First-principles data

At the r2SCAN meta-GGA level, BaSrZnN₂ [I4mm] shows a vibrational free energy at 50 K of 41 meV/atom, a vibrational free energy at 100 K of 37 meV/atom, a vibrational free energy at 200 K of 18 meV/atom, a vibrational free energy at 298 K of -10 meV/atom, a vibrational free energy at 600 K of -138 meV/atom and a vibrational free energy at 1000 K of -365 meV/atom. According to r2SCAN meta-GGA, InAlWO₆ [P-31c] has a vibrational free energy at 50 K of 76 meV/atom, a vibrational free energy at 100 K of 75 meV/atom, a vibrational free energy at 200 K of 68 meV/atom, a vibrational free energy at 298 K of 54 meV/atom, a vibrational free energy at 600 K of -22 meV/atom and a vibrational free energy at 1000 K of -177 meV/atom. According to r²SCAN+rVV10, alpha-TiNI has a vibrational free energy at 50 K of 53 meV/atom, a vibrational free energy at 100 K of 49 meV/atom, a vibrational free energy at 200 K of 34 meV/atom, a vibrational free energy at 298 K of 10 meV/atom, a vibrational free energy at 600 K of -102 meV/atom and a vibrational free energy at 1000 K of -306 meV/atom. At the r2SCAN meta-GGA level, CsCdAsO4 [P21/m] shows a vibrational free energy at 50 K of 57 meV/atom, a vibrational free energy at 100 K of 53 meV/atom, a vibrational free energy at 200 K of 36 meV/atom, a vibrational free energy at 298 K of 10 meV/atom, a vibrational free energy at 600 K of -105 meV/atom and a vibrational free energy at 1000 K of -313 meV/atom. According to r2SCAN meta-GGA, GaAlO2 [R-3m] has a vibrational free energy at 50 K of 76 meV/atom, a vibrational free energy at 100 K of 74 meV/atom, a vibrational free energy at 200 K of 67 meV/atom, a vibrational free energy at 298 K of 54 meV/atom, a vibrational free energy at 600 K of -22 meV/atom and a vibrational free energy at 1000 K of -177 meV/atom. At the r²SCAN+rVV10 level, Ca₃Cu₂O₄Br₂ [I4/mmm] shows a vibrational free energy at 50 K of 47 meV/atom, a vibrational free energy at 100 K of 44 meV/atom, a vibrational free energy at 200 K of 31 meV/atom, a vibrational free energy at 298 K of 8 meV/atom, a vibrational free energy at 600 K of -102 meV/atom and a vibrational free energy at 1000 K of -305 meV/atom. At the r2SCAN meta-GGA level, Na2Ca3Si3O10 [C2/c] shows a vibrational free energy at 50 K of 79 meV/atom, a vibrational free energy at 100 K of 78 meV/atom, a vibrational free energy at 200 K of 70 meV/atom, a vibrational free energy at 298 K of 55 meV/atom, a vibrational free energy at 600 K of -23 meV/atom and a vibrational free energy at 1000 K of -181 meV/atom. At the r2SCAN meta-GGA level, Cu2C3S3 [P-1] shows a vibrational free energy at 50 K of 85 meV/atom, a vibrational free energy at 100 K of 83 meV/atom, a vibrational free energy at 200 K of 71 meV/atom, a vibrational free energy at 298 K of 52 meV/atom, a vibrational free energy at 600 K of -38 meV/atom and a vibrational free energy at 1000 K of -210 meV/atom. At the r²SCAN+rVV10 level, Ba₂Zn₂Bi₂O [P6₃/mmc] shows a vibrational free energy at 50 K of 23 meV/atom, a vibrational free energy at 100 K of 17 meV/atom, a vibrational free energy at 200 K of -10 meV/atom, a vibrational free energy at 298 K of -48 meV/atom, a vibrational free energy at 600 K of -207 meV/atom and a vibrational free energy at 1000 K of -479 meV/atom. At the r2SCAN meta-GGA level, LaP₅O₁₄ [P2₁/c] shows a vibrational free energy at 50 K of 99 meV/atom, a vibrational free energy at 100 K of 98 meV/atom, a vibrational free energy at 200 K of 89 meV/atom, a vibrational free energy at 298 K of 75 meV/atom, a vibrational free energy at 600 K of 2 meV/atom and a vibrational free energy at 1000 K of -146 meV/atom. At the r2SCAN meta-GGA level, CuInCr4Se8 [F-43m] shows a vibrational free energy at 50 K of 32 meV/atom, a vibrational free energy at 100 K of 28 meV/atom, a vibrational free energy at 200 K of 10 meV/atom, a vibrational free energy at 298 K of -19 meV/atom, a vibrational free energy at 600 K of -151 meV/atom and a vibrational free energy at 1000 K of -385 meV/atom. At the r2SCAN meta-GGA level, 6H-CaAlSi shows a vibrational free energy at 50 K of 41 meV/atom, a vibrational free energy at 100 K of 38 meV/atom, a vibrational free energy at 200 K of 23 meV/atom, a vibrational free energy at 298 K of -2 meV/atom, a vibrational free energy at 600 K of -119 meV/atom and a vibrational free energy at 1000 K of -332 meV/atom. According to r²SCAN+rVV10, HoSI [Pmmn] has a vibrational free energy at 50 K of 25 meV/atom, a vibrational free energy at 100 K of 18 meV/atom, a vibrational free energy at 200 K of -8 meV/atom, a vibrational free energy at 298 K of -46 meV/atom, a vibrational free energy at 600 K of -203 meV/atom and a vibrational free energy at 1000 K of -472 meV/atom. According to r2SCAN meta-GGA, ordered Mg₂.₅Zn₀.₅N₂ [Pmmn] has a vibrational free energy at 50 K of 68 meV/atom, a vibrational free energy at 100 K of 68 meV/atom, a vibrational free energy at 200 K of 61 meV/atom, a vibrational free energy at 298 K of 47 meV/atom, a vibrational free energy at 600 K of -32 meV/atom and a vibrational free energy at 1000 K of -191 meV/atom. At the r2SCAN meta-GGA level, MgCO₃ [P321] shows a vibrational free energy at 50 K of 111 meV/atom, a vibrational free energy at 100 K of 110 meV/atom, a vibrational free energy at 200 K of 105 meV/atom, a vibrational free energy at 298 K of 94 meV/atom, a vibrational free energy at 600 K of 31 meV/atom and a vibrational free energy at 1000 K of -100 meV/atom. At the r²SCAN+U level, Ba₂La₂NiTe₂O₁₂ [R-3] shows a vibrational free energy at 50 K of 60 meV/atom, a vibrational free energy at 100 K of 58 meV/atom, a vibrational free energy at 200 K of 46 meV/atom, a vibrational free energy at 298 K of 27 meV/atom, a vibrational free energy at 600 K of -69 meV/atom and a vibrational free energy at 1000 K of -253 meV/atom. At the r²SCAN+rVV10 level, TaS3 [P21/m] shows a vibrational free energy at 50 K of 45 meV/atom, a vibrational free energy at 100 K of 43 meV/atom, a vibrational free energy at 200 K of 31 meV/atom, a vibrational free energy at 298 K of 9 meV/atom, a vibrational free energy at 600 K of -97 meV/atom and a vibrational free energy at 1000 K of -297 meV/atom. According to r²SCAN+rVV10, C10H6Cl6CoN2 [P-4b2] has a vibrational free energy at 50 K of 158 meV/atom, a vibrational free energy at 100 K of 157 meV/atom, a vibrational free energy at 200 K of 148 meV/atom, a vibrational free energy at 298 K of 135 meV/atom, a vibrational free energy at 600 K of 69 meV/atom and a vibrational free energy at 1000 K of -60 meV/atom. At the r²SCAN+rVV10 level, KF·2H₂O [Pmc2₁] shows a vibrational free energy at 50 K of 182 meV/atom, a vibrational free energy at 100 K of 180 meV/atom, a vibrational free energy at 200 K of 170 meV/atom, a vibrational free energy at 298 K of 155 meV/atom, a vibrational free energy at 600 K of 79 meV/atom and a vibrational free energy at 1000 K of -64 meV/atom. According to r2SCAN meta-GGA, Y3Mg7Ru [P63/mmc] has a vibrational free energy at 50 K of 29 meV/atom, a vibrational free energy at 100 K of 25 meV/atom, a vibrational free energy at 200 K of 6 meV/atom, a vibrational free energy at 298 K of -24 meV/atom, a vibrational free energy at 600 K of -161 meV/atom and a vibrational free energy at 1000 K of -401 meV/atom. At the r²SCAN+U level, LaCo3Cr4O12 [Im-3] shows a vibrational free energy at 50 K of 73 meV/atom, a vibrational free energy at 100 K of 72 meV/atom, a vibrational free energy at 200 K of 66 meV/atom, a vibrational free energy at 298 K of 53 meV/atom, a vibrational free energy at 600 K of -20 meV/atom and a vibrational free energy at 1000 K of -173 meV/atom. At the r²SCAN+rVV10 level, HfSnSe₄ [C2/m] shows a vibrational free energy at 50 K of 23 meV/atom, a vibrational free energy at 100 K of 17 meV/atom, a vibrational free energy at 200 K of -9 meV/atom, a vibrational free energy at 298 K of -46 meV/atom, a vibrational free energy at 600 K of -203 meV/atom and a vibrational free energy at 1000 K of -470 meV/atom. At the r²SCAN+rVV10 level, CH₂N₄ [P1] shows a vibrational free energy at 50 K of 187 meV/atom, a vibrational free energy at 100 K of 186 meV/atom, a vibrational free energy at 200 K of 178 meV/atom, a vibrational free energy at 298 K of 167 meV/atom, a vibrational free energy at 600 K of 113 meV/atom and a vibrational free energy at 1000 K of 4 meV/atom. According to r2SCAN meta-GGA, SrTa₂O₆ [P4/mmm] has a vibrational free energy at 50 K of 62 meV/atom, a vibrational free energy at 100 K of 60 meV/atom, a vibrational free energy at 200 K of 49 meV/atom, a vibrational free energy at 298 K of 30 meV/atom, a vibrational free energy at 600 K of -64 meV/atom and a vibrational free energy at 1000 K of -246 meV/atom.